{"formula": "vanadium substituted for niobium at the 180° domain wall on the (11-20) plane of LiNbO3 (space group R3c)", "case": "for the Y wall, with a charge-0 defect at (0.5, 0.5, 0.5) in rhombohedral coordinates of the non-polar parent and a wall defect density of 1 per 82 Å²", "xc": "LDA on r²SCAN+rVV10 geometries", "remark": "not checked against measurements", "binding energy to the wall (positive if they attract) [eV]": 0.004, "size of its energy difference between the two domains [eV]": 0.000}
{"formula": "a-SiO2 with a surface OH coverage of 4.1 per nm²", "case": "reaction O-H* + Ru(EtCp)2 → O-Ru(EtCp)* + EtCpH (Ru(EtCp)2 = bis(ethylcyclopentadienyl)ruthenium) at a full inhibitor layer of butyltrihydroxysilane (bound by Si(nBu)(OH)3 + H* → SiC4H11O2* + H2O; 2.8 per nm²), less one molecule per cell,, 1.45 nm² supercell", "xc": "HSE06-D3(BJ)//r²SCAN+rVV10", "remark": "not checked against measurements; an unconfirmed saddle; one patch of a glass that a learned potential made; the slab has a lower form", "transition-state energy (relative to the separated reactants) [eV]": 1.27, "activation barrier (from the adsorbed state) [eV]": 2.38}
{"formula": "Hf(NEt2)4 adsorbed on bare Cu2O(111)", "case": "coverage 0.81 per nm², intact", "xc": "rev-vdW-DF2//r²SCAN+rVV10", "remark": "not checked against measurements", "adsorption energy (negative if bound) [eV]": -2.58}
{"formula": "O interstitial in amorphous In-Zn-O (In:Zn = 1:5)", "case": "at a site where it rests at charge 0 as a peroxide ion, with O bonded to In at 2.19 Å, Zn at 2.32 Å, and O bonded to Zn at 1.99 Å, Zn at 2.02 Å, In at 2.34 Å, Fermi level at the conduction band minimum, against ½O2", "xc": "HISS", "remark": "a learned potential made the glass; not checked against measurements, and a related check on crystals missed; one site in one model", "formation energy (charge -2) [eV]": -2.24}
{"formula": "N-on-Zr defect in suspended monolayer β-ZrNCl", "xc": "hybrid DFT (HSE06)", "remark": "such sites, shapes and spins missed their lab check", "net spin moment (charge +2) [μB]": 1, "net spin moment (charge +1) [μB]": 0.0, "net spin moment (charge 0) [μB]": 1, "net spin moment (charge -1) [μB]": 0.0, "net spin moment (charge -2) [μB]": 1}
{"formula": "rutile-phase TiO2 with 1 substitutional Si on the Ti sublattice per 8-formula-unit supercell", "case": "film with +2% biaxial strain in the (001) plane, C2 symmetry, ideal rutile frame with a ≤ b", "xc": "DFT-PBEsol", "remark": "not checked against measurements", "lattice constant a [Å]": 4.642, "lattice constant b [Å]": 4.642, "lattice constant c [Å]": 2.884, "volume per formula unit [Å³]": 31.06, "largest deviation of a cell angle from 90° [degrees]": 0.3}
{"formula": "splitting of surface-bound AlH into adsorbed aluminum and hydrogen atoms on W(110)", "xc": "optB88-vdW//rev-vdW-DF2", "remark": "the same calculation in rev-vdW-DF2 missed its lab check", "activation barrier from the adsorbed reactant [eV]": 0.06}
{"formula": "(Zn, W) co-doped monoclinic ZrO2 (P21/c) with 3.12% Zn and 3.12% W on the cation sites", "case": "no applied stress, one SQS realization with cell contents Zr30ZnWO64", "xc": "DFT (r2SCAN)", "remark": "not checked against measurements", "mean optical permittivity": 4.91}
{"formula": "polar orthorhombic (Pca21) HfO2 with Ce on 12.5% of the cation sites, with the dopants filling adjacent cation planes in turn, normal to the polar phase's c axis", "case": "stress-free, Hf28Ce4O64 cell, lowest unconstrained path found for polarization reversal in 32 formula units", "xc": "r²SCAN+rVV10", "volume per cation site (at the transition state) [Å³]": 34.12, "computed band gap (at the transition state) [eV]": 2.46}
{"formula": "the gas-phase abstraction TiCpCl3 + SiH3 → TiCpCl2 + SiH3Cl", "xc": "ωB97X-D3(BJ)", "activation entropy at 298 K and 1 bar (from separated reactants, doublet path) [J/(mol K)]": -156.6, "zero-point contribution to the activation enthalpy (from separated reactants, doublet path) [kJ/mol]": 3.4}
{"formula": "indium gallium zinc oxide (InGaZnO4)", "sg": "P2/m", "case": "Li atom occupying a Zn lattice site (Li_Zn), Ga and Zn ordered in rows, charge 0, spin 1/2, about C1 symmetry, nucleus: O with 2 Ga at 1.86 to 2.12 Å and 2 Zn at 2.03 to 2.04 Å, 2.64 Å from the atom with the most spin", "xc": "r²SCAN on HSE06 geometries", "quadrupole coupling eQVzz/h of ¹⁷O [MHz]": -2.59, "net spin on the atom (in its Voronoi cell) [electrons]": 0.064}
{"formula": "Au + Tl system (two neutral atoms in free space)", "case": "ΔE = E_pair − ΣE_atom, lowest electronic state identified", "xc": "scalar-relativistic ωB97M-V", "remark": "not checked against measurements; lacks spin-orbit coupling, which matters here", "interaction energy (2 Å apart) [eV]": 2.539, "interaction energy (2.2 Å apart) [eV]": -0.870, "interaction energy (2.4 Å apart) [eV]": -2.187}
{"formula": "gas-phase ionizing electron–PbI3 collision yielding I + PbI2⁺ + 2e with the ion in a rearranged structure", "xc": "PBE0-D3(BJ)//ωB97X-D3(BJ)", "remark": "not checked against measurements", "thermochemical threshold energy at 0 K [eV]": 9.24}
{"formula": "a Si dangling bond (backed by three O) near the interface of SiO2 on the polar faces of 4H-SiC", "case": "4.6 Å into the amorphous SiO2 from interface 1, the Si face, (0001), of 4H-SiC against SiO2, total charge 0, reaction: Si• + HCl → Si-Cl + H", "xc": "HISS", "remark": "one path at one site in one model; not checked against measurements", "reaction energy (final less initial state) [eV]": -0.30}
{"formula": "gallium mononitride (GaN)", "case": "S atom occupying a N lattice site (S_N), charge +1, atom: Ga with 3 N at 1.91 Å and 1 S at 2.25 Å, 2.3 Å from the defect", "xc": "r²SCAN ΔSCF", "remark": "such values missed their lab check, which had only other elements", "core-level Ga 2p binding-energy shift (relative to the perfect crystal) [eV]": 0.73, "initial-state part of the Ga 2p shift (relative to the perfect crystal) [eV]": 0.86, "final-state (screening) part of the Ga 2p shift (relative to the perfect crystal) [eV]": -0.13}
{"formula": "the aqueous equilibrium [Ta(C6H4O2)(OH)3(H2O)] ⇌ [TaO(C6H4O2)(OH)2(H2O)]⁻ + H⁺", "case": "ligand, in any protonation state: catecholate", "xc": "DLPNO-CCSD(T)/CBS//B3LYP-D4 plus ωB97M-V/SMD solvation with no outer waters and a literature proton hydration energy", "remark": "the same calculation in ωB97M-V/SMD missed its lab check; the method's mean absolute error on like measurements is 4.4 log units", "pKa at 25 °C": 2.7}
{"formula": "a-HfO2 with a surface OH coverage of 6.7 per nm²", "case": "reaction O-H* + Ru(dmpd)2 → O-Ru(dmpd)* + Hdmpd (Ru(dmpd)2 = bis(2,4-dimethylpentadienyl)ruthenium), 1.19 nm² supercell", "xc": "ωB97M-V//r²SCAN+rVV10", "remark": "r2SCAN+rVV10 missed its lab check on barriers; an approximate top, which may be no true saddle; one patch of a glass that a learned potential made; the saddle may be that of another motion", "activation barrier (from the adsorbed state) [eV]": 1.64, "transition-state energy (relative to the separated reactants) [eV]": 0.00}
{"formula": "gaseous TiCp2", "case": "name: bis(cyclopentadienyl)titanium", "xc": "binary-encounter-Bethe (BEB) theory on Hartree-Fock orbitals with an ωB97M-V threshold", "remark": "not checked against measurements; Hartree-Fock's electronic state may differ from DFT's", "total electron-impact ionization cross section at 8 eV [Å²]": 1.24, "total electron-impact ionization cross section at 10 eV [Å²]": 2.90, "total electron-impact ionization cross section at 12 eV [Å²]": 4.88, "total electron-impact ionization cross section at 15 eV [Å²]": 7.54, "total electron-impact ionization cross section at 20 eV [Å²]": 12.8, "total electron-impact ionization cross section at 30 eV [Å²]": 20.4}
{"formula": "amorphous indium gallium zinc oxide with an atomic ratio of In:Ga:Zn = 3:2:1", "case": "In atom (bonded to 5 O; 3.62 Å from the defect) at interstitial H (charge -1; as H on metal; nearest metals In at 1.7 Å, In at 2.0 Å, Ga at 2.6 Å, Ga at 2.7 Å and Ga at 3.5 Å)", "xc": "DFT (r2SCAN)", "remark": "such values missed their lab check, which had only other elements; a learned potential made the glass; usually not the lowest form at this charge", "quadrupole coupling C_Q of ¹¹⁵In [MHz]": -245, "field-gradient asymmetry η": 0.50}
{"formula": "HI adsorbed on Si-terminated NbSi2(10-12)", "xc": "rev-vdW-DF2", "remark": "this method missed its lab check", "adsorption energy (negative if bound) [eV]": -0.38}
{"formula": "pristine RuAl (110) facet", "case": "surface Al atom (bonded to 6 Ru and Al, and to N of the adsorbate; level with the adsorbate-free surface's top heavy atom) beside reacted NF3 (split into N (on Al and Ru) and 3 × F (on Al and Ru)), at a coverage of 1.00/nm²", "xc": "RPBE ΔSCF on r²SCAN+rVV10 geometries", "remark": "its lab check passed, but had no case like this; its calibration, in a metal, may not carry over; other products may be lower", "core-level Al 2p3/2 binding energy (from the Fermi level, calibrated to one measured line) [eV]": 72.29}
{"formula": "gaseous Al(acac)", "case": "name: (acetylacetonato)aluminium", "xc": "ωB97X-D3(BJ)", "Hirshfeld charge on the Al atom [e]": 0.11, "Hirshfeld charge on the acetylacetonato ligand [e]": -0.11}
{"formula": "clean (0001) surface of ruthenium", "case": "reaction RuO4 → RuO3* + O* at a full inhibitor layer of butylamine (bound by BuNH2 → C4H10N* + ½ H2; 2.5 per nm²), 10 Pa gas pressure, 1.57 nm² cell", "xc": "transition-state theory on optB88-vdW//r²SCAN+rVV10", "remark": "not checked against measurements; from a constrained structure, not a true saddle; its electronic state is in doubt; with estimated vibrations", "Arrhenius activation energy of the reaction from the adsorbed state (250 °C) [eV]": 0.51, "log10 of the rate constant of the reaction from the adsorbed state in s⁻¹ (250 °C)": 8.3, "log10 of the reverse rate constant in s⁻¹ (250 °C)": 9.4, "log10 of the forward rate per site in s⁻¹, ignoring the reverse reaction (250 °C)": 4.3}
{"formula": "Si36F8O68 model of FSG (SiOF) containing 7 atom % F", "case": "reaction Si-F + H2 → Si-H + HF of one molecule with one Si-F bond, for a single 1.59 Å bond chosen for its low-energy transition state, bond lengths at the attacked atom Si–F 1.59 Å and Si–O 1.60, 1.60 and 1.62 Å, departing F bound to 1 Si", "xc": "transition-state theory on r²SCAN+rVV10", "remark": "not checked against measurements; the glass is a bond-switching model; no tunnelling or back reaction", "log10 of the prefactor in s⁻¹ (including the zero-point term, 25 °C)": 8.9, "log10 of the rate constant in s⁻¹ (once the molecule is beside the bond, 400 °C)": -10.3, "log10 of the rate per bond in s⁻¹ (in equilibrium with the gas at 1 bar, 400 °C)": -12.2, "log10 of the prefactor in s⁻¹ (including the zero-point term, 400 °C)": 9.0, "log10 of the rate constant in s⁻¹ (once the molecule is beside the bond, 900 °C)": -2.2, "log10 of the rate per bond in s⁻¹ (in equilibrium with the gas at 1 bar, 900 °C)": -4.1}